Within DFT (PBEsol), randomly placed interstitial N atoms in Mo3Si (Pm-3n) (c = 6.2/100 per lattice site) is found to have a closest N···N contact of 2.60 Å, a d_min(N–Si) of 1.69 Å, a d_min(N–Mo) of 1.99 Å, a closest Si···Si contact of 3.65 Å, a d_min(Si–Mo) of 2.41 Å and a closest Mo···Mo contact of 2.33 Å.